Calculated properties

[optB88-vdW//rev-vdW-DF2] reaction Ni(CH2CHCH2)(Cp)* → Ni(cyclo[CCHCHCHCH])(CH2CHCH2)* + H* on Al/Ni-terminated NiAl(110) (remark: this method puts whole depositions too far uphill): reaction energy (each species adsorbed separately) = -0.65 eV
[PBEsol + Boltzmann transport with a constant mean free path] AlHfNi [P-62m], DFT-r2SCAN optimised crystal structure (remark: the same calculation in r2SCAN missed its lab check; so anisotropic that a polycrystal's value can lie far from the mean): apparent carrier density from the size of the mean Hall coefficient at 295 K = 0.210 ×10²² cm⁻³
[r2SCAN-D4//ωB97X-D3(BJ)] gas-phase dissociative electron attachment e⁻ + Te(tBu)F → Te(tBu)⁻ + F (remark: not checked against measurements): thermochemical threshold energy at 0 K = 1.86 eV
[LDA] wurtzite GaN doped with 41.7% Sc on the cation sites, ε = +1% (biaxial), (0001) film, Ga28Sc20N48 SQS supercell, collective wurtzite-to-wurtzite inversion via the layered-hexagonal geometry: spontaneous polarization (half the charge switched along c) = 106.1 μC/cm²